DFT results

WVMg₂O₆ [No. 14] | r²SCAN+U | elastic constant (C44): 79.3 GPa | elastic constant (C55): 84.3 GPa | elastic constant (C66): 105 GPa | elastic constant (C15): 13.0 GPa | elastic constant (C25): 1.5 GPa | elastic constant (C35): -3.3 GPa
TiFe₃Bi₃BaO₁₂ [No. 146] | r²SCAN+U | elastic constant (C15): -1.8 GPa
Ga₄AuPtY₂ [No. 38] | r²SCAN | elastic constant (C11): 165 GPa | elastic constant (C12): 97.0 GPa | elastic constant (C13): 51.2 GPa | elastic constant (C22): 201 GPa | elastic constant (C23): 66.4 GPa | elastic constant (C33): 218 GPa
CuPdMg₃ [No. 63] | r²SCAN | elastic constant (C44): 60.1 GPa | elastic constant (C55): 22.5 GPa | elastic constant (C66): 58.8 GPa
Au₂Pd₃Mg₄ [No. 12] | r²SCAN | elastic constant (C46): -7.8 GPa
AuPd₂Mg [No. 123] | r²SCAN | elastic constant (C11): 180 GPa | elastic constant (C12): 99.0 GPa | elastic constant (C13): 134 GPa | elastic constant (C33): 172 GPa | elastic constant (C44): 77.5 GPa | elastic constant (C66): 60.4 GPa
FeO₇S [No. 2] | r²SCAN+rVV10 | elastic constant (C11): 65.7 GPa | elastic constant (C12): 5.5 GPa | elastic constant (C13): 6.2 GPa | elastic constant (C22): 91.9 GPa | elastic constant (C23): 5.3 GPa | elastic constant (C33): 19.6 GPa
Pt₂Ca₅Ge [No. 140] | r²SCAN | elastic constant (C11): 75.0 GPa | elastic constant (C12): 38.3 GPa | elastic constant (C13): 33.0 GPa | elastic constant (C33): 57.5 GPa | elastic constant (C44): 23.6 GPa | elastic constant (C66): 27.6 GPa
C7H4N3OTl [P-1] | r²SCAN+rVV10 | elastic constant (C24): -7.4 GPa | elastic constant (C25): 3.5 GPa | elastic constant (C26): -4.7 GPa | elastic constant (C34): -1.1 GPa | elastic constant (C35): -3.0 GPa | elastic constant (C36): -3.8 GPa
C₄HBr₂NO₂ [No. 14] | r²SCAN+rVV10 | elastic constant (C11): 24.7 GPa | elastic constant (C12): 11.6 GPa | elastic constant (C13): 14.1 GPa | elastic constant (C22): 53.1 GPa | elastic constant (C23): 8.7 GPa | elastic constant (C33): 17.4 GPa
Sn₂PtSr₂ [No. 12] | r²SCAN | elastic constant (C46): 4.9 GPa
Ru₂CoO₆ [No. 65] | r²SCAN+U | elastic constant (C44): 113 GPa | elastic constant (C55): 107 GPa | elastic constant (C66): 33.1 GPa
AlZn₂O₂N [No. 36] | r²SCAN | elastic constant (C11): 264 GPa | elastic constant (C12): 123 GPa | elastic constant (C13): 101 GPa | elastic constant (C22): 268 GPa | elastic constant (C23): 101 GPa | elastic constant (C33): 289 GPa
Ir₇Lu₄Ge₆ [No. 229] | r²SCAN | elastic constant (C11): 320 GPa | elastic constant (C12): 115 GPa | elastic constant (C44): 114 GPa
C₁₈H₁₀Ca₂CuO₁₄ [No. 2] | r²SCAN+rVV10 | elastic constant (C44): 32.7 GPa | elastic constant (C55): 11.7 GPa | elastic constant (C66): 13.9 GPa | elastic constant (C14): -1.2 GPa | elastic constant (C15): 2.1 GPa | elastic constant (C16): -2.9 GPa
BaH2TeO2F4 [Pmn21] | r²SCAN | elastic constant (C44): 8.7 GPa | elastic constant (C55): 16.5 GPa | elastic constant (C66): 12.9 GPa
MnLaSe₃ [No. 62] | r²SCAN | elastic constant (C44): 29.8 GPa | elastic constant (C55): 32.2 GPa | elastic constant (C66): 26.4 GPa
trinickel boride [No. 62] | r²SCAN | elastic constant (C44): 81.7 GPa | elastic constant (C55): 104 GPa | elastic constant (C66): 146 GPa
Zn₃Au₂Ni₂ [No. 12] | r²SCAN | elastic constant (C11): 204 GPa | elastic constant (C12): 132 GPa | elastic constant (C13): 117 GPa | elastic constant (C22): 187 GPa | elastic constant (C23): 141 GPa | elastic constant (C33): 172 GPa
InGeTe₃ [No. 148] | r²SCAN+rVV10 | elastic constant (C15): -1.5 GPa
YRh3Sn2 [P6mm] | r²SCAN | elastic constant (C11): 227 GPa | elastic constant (C12): 77.9 GPa | elastic constant (C13): 85.4 GPa | elastic constant (C33): 254 GPa | elastic constant (C44): 60.9 GPa
SnMg₂S₄ [No. 91] | r²SCAN | elastic constant (C11): 116 GPa | elastic constant (C12): 32.2 GPa | elastic constant (C13): 57.9 GPa | elastic constant (C33): 88.2 GPa | elastic constant (C44): 42.4 GPa | elastic constant (C66): 16.6 GPa
GeAsTe [No. 52] | r²SCAN+rVV10 | elastic constant (C44): 4.2 GPa | elastic constant (C55): 9.5 GPa | elastic constant (C66): 39.8 GPa
AgMg₄La [No. 51] | r²SCAN | elastic constant (C11): 61.8 GPa | elastic constant (C12): 41.8 GPa | elastic constant (C13): 31.0 GPa | elastic constant (C22): 57.4 GPa | elastic constant (C23): 35.3 GPa | elastic constant (C33): 74.6 GPa
CuLa₃N₃ [No. 123] | r²SCAN | elastic constant (C11): 201 GPa | elastic constant (C12): 80.7 GPa | elastic constant (C13): 66.5 GPa | elastic constant (C33): 271 GPa | elastic constant (C44): 49.3 GPa | elastic constant (C66): 74.7 GPa
Sr2Au2Ge [C2/m] | r²SCAN | elastic constant (C46): 2.8 GPa
AgRuP₂O₈ [No. 12] | r²SCAN | elastic constant (C46): 25.4 GPa
Na₆Cu₉P₈O₃₂ [No. 2] | r²SCAN | elastic constant (C45): 2.3 GPa | elastic constant (C46): 5.5 GPa | elastic constant (C56): -6.3 GPa
Sn₂Ca₃O₇ [No. 36] | r²SCAN | elastic constant (C11): 240 GPa | elastic constant (C12): 103 GPa | elastic constant (C13): 105 GPa | elastic constant (C22): 217 GPa | elastic constant (C23): 104 GPa | elastic constant (C33): 242 GPa
Ca2Co2Sn2C [C2/m] | r²SCAN | elastic constant (C11): 103 GPa | elastic constant (C12): 56.5 GPa | elastic constant (C13): 50.6 GPa | elastic constant (C22): 141 GPa | elastic constant (C23): 41.0 GPa | elastic constant (C33): 112 GPa
PtNiO₄ [No. 65] | r²SCAN+U | elastic constant (C44): 84.8 GPa | elastic constant (C55): 85.3 GPa | elastic constant (C66): 18.5 GPa
BaCrTeO6 [C2] | r²SCAN | elastic constant (C44): 32.8 GPa | elastic constant (C55): 36.6 GPa | elastic constant (C66): 38.7 GPa | elastic constant (C15): 17.8 GPa | elastic constant (C25): -17.3 GPa | elastic constant (C35): 2.0 GPa